First-principles data

Formula & Symmetry & Case & Functional & Remark & Result & experiment \\
\hline
PrFeO3 & Pnma & - & r2SCAN+U & - & mass density 6.72 g/cc; ΔE vs. competing phases -46 meV atom⁻¹ & density = 6.82 g/cm³ (single crystal, X-ray density, X-ray diffraction) \\
AuCo₃ & P3 & - & DFT-r2SCAN & - & mass density 12.25 g/cc; ΔE vs. competing phases 35 meV atom⁻¹; atomization energy per atom 4.37 eV/atom; DOS at the Fermi level 0.57 per eV per atom & - \\
InCoLaO₅ & Pbam & - & r2SCAN+U & - & largest atomic magnetic moment 1.04 Bohr magnetons; magnetisation μ0M 0.00 T; magnetic energy difference ΔE = E_other − EFM (lowest-energy other order) -11 meV per magnetic atom & - \\
Ag12GaI4 & C222 & no spin & r2SCAN+rVV10 & - & heat of formation -0.02 eV/atom & - \\
beta-Ga2O3 & C2/m & - & G0W0 from HSE06 & - & minimum direct G0W0 band gap (HSE06 starting point) 5.44 eV; difference between the lowest direct and fundamental band gaps (E_dir − Eg) from G₀W₀ on top of HSE06 0.03 eV & smallest direct gap = 4.76 eV (β, monoclinic) \\
ScY₃P₄ & R3̄m & - & r2SCANh & - & mass density 4.14 g/cc & - \\
MnSc2S4 & Imma & (110) surface & DFT-r2SCAN & - & surface energy 0.48 J m⁻² & - \\
Mn₂Li₂GeO₅ & P2₁ & - & DFT-r2SCAN & - & shear modulus μ 34 GPa; Young's modulus of elasticity 90 GPa & - \\
Sb2Si3S6 & P-1 & - & r2SCAN+rVV10 & - & bulk modulus 19 GPa & - \\
BaW4O12 & Im-3m & - & DFT-r2SCAN & - & bulk modulus 242 GPa & - \\
WSnCoO₆ & P1̄ & - & r2SCAN+U+rVV10 & - & mass density 7.49 g/cc & - \\
Al₆Cu₅LiTe₁₂ & C2 & - & DFT-r2SCAN & - & heat of formation -0.46 eV/atom & - \\
VO₂ (vanadium(IV) oxide) & Pmma & - & DFT-HSE06 & - & magnetic moment per atom 0.33 μ_B/atom & - \\
PtGeS₃ & Pnma & - & vdW-DF-cx & - & heat of formation -0.36 eV/atom & - \\
In₂CuGeO₆ & Pnma & - & DFT-r2SCAN & - & magnetic moment per atom 0.00 μ_B/atom & - \\
CoTi2Se4 & C2/m & - & DFT-PBEsol & - & bulk modulus 82 GPa & - \\
NiMnSc₆ & P2₁/m & - & DFT-r2SCAN & - & mass density 3.73 g/cc; ΔE vs. competing phases 27 meV atom⁻¹; atomization energy per atom 4.13 eV/atom; DOS at the Fermi level 0.93 per eV per atom & - \\
Ti4Mn2Al & R-3m & - & DFT-r2SCAN & - & mean atomic volume 16.1 Å^3/atom & - \\
Hf₂PdO₅ & C2 & - & DFT-r2SCAN & - & heat of formation -2.94 eV/atom & - \\
Fe₆V₁₁B₂ & Cmmm & - & DFT-r2SCAN & the magnetic order is undecided & magnetic moment per atom 0.00 μ_B/atom & - \\
IrBi₂O₅ & P2/c & - & r2SCAN+rVV10 & - & largest atomic magnetic moment 0.39 Bohr magnetons; magnetisation μ0M 0.00 T; magnetic energy difference ΔE = E_other − EFM (lowest-energy other order) -3 meV per magnetic atom & - \\
Pb2InSbTe4 & R-3m & - & DFT-HSE06 & - & theoretical bandgap 0.00 eV & - \\
FeCaLiN₂ & P2₁/c & - & DFT-r2SCAN & - & heat of formation -0.75 eV/atom & - \\
B₂TeS₂ & P1̄ & - & r2SCAN+rVV10 & - & mass density 3.63 g/cc; ΔE vs. competing phases 25 meV atom⁻¹; atomization energy per atom 4.62 eV/atom & - \\
Mo₂BaTe₄ & P1̄ & - & DFT-r2SCAN & - & magnetic moment per atom 0.00 μ_B/atom & - \\
HfInSbS₅ & C2/m & - & r2SCAN+rVV10 & - & theoretical bandgap 1.37 eV & - \\
(100)-oriented Sn₃Pd₂Co₂Zr₃ surface & I4̄m2 & - & DFT-r2SCAN & - & surface energy 1.75 J m⁻² & - \\
CuYSi & P6̄m2 & no spin & DFT-r2SCAN & - & heat of formation -0.71 eV/atom & - \\
RuAg₃Cl₆ & P6₃/m & - & r2SCAN+rVV10 & - & magnetic moment per atom 0.10 μ_B/atom & - \\
Ni₅Si₃ & P6₃/mcm & - & DFT-r2SCAN & - & mass density 7.05 g/cc; ΔE vs. competing phases 38 meV atom⁻¹; atomization energy per atom 5.14 eV/atom; DOS at the Fermi level 0.38 per eV per atom & - \\
ZrY₂GeTe₆ & C2 & - & r2SCAN+rVV10 & - & heat of formation -1.12 eV/atom & - \\
Y2Mn3Ga & R-3m & - & DFT-r2SCAN & - & bulk modulus 64 GPa & - \\